Computed values

Q: What does r2SCAN meta-GGA give for thallium chloride (TlCl) (Cmcm)?
A: The r2SCAN-calculated ε_inf is 4.76.
In experiments on TlCl (Pm-3m), the electronic permittivity is 5.1 (square of refractive index).

Task: estimate the PBEsol, with HSE06's band energies result for 2H-lead iodide.
Answer: hole mobility μ_h in the ab plane 24 cm²/Vs and percentage of hole resistivity due to acoustic phonon scattering (rounded to the nearest 5%) 5 %